Computed values

rhombohedral Zn5InTe6 (R3m) (temperature: 640) was studied in PET-MAD, by classical dynamics, where its average linear CTE (300–640 K, MD with a universal MLIP) equals 13.3 ×10⁻⁶ K⁻¹.